Calculated properties

clean W(110) surface, bis(acetylacetonato)dioxomolybdenum adsorbed on a full inhibitor layer of aniline (bound by aniline → C6H6N* + ½ H2; 2.7 per nm²), cell footprint 1.48 nm²; r²SCAN+rVV10; shortest O–W distance between the molecule and the surface (O in the molecule, W in the surface): 1.86 Å; vertical position of the precursor's Mo atom relative to the topmost non-hydrogen atom of the unperturbed layer, positive above: -1.4 Å; Bader net charge of the adsorbate: -1.67 e
amorphous WO3 with 4.1 OH/nm² (model of the native oxide on W), tricarbonyl(trimethylenemethane)ruthenium adsorbed on a full inhibitor layer of 3-hexyne (bound by hexyne + H* → C6H11*; 2.7 per nm²), less one molecule per cell,, cell footprint 1.46 nm²; r²SCAN+rVV10 (remark: one patch of a glass that a learned potential made); shortest O–W distance between the molecule and the surface (O in the molecule, W in the surface): 3.34 Å; vertical position of the precursor's Ru atom relative to the topmost non-hydrogen atom of the unperturbed layer, positive above: 0.1 Å; Bader net charge of the adsorbate: -0.01 e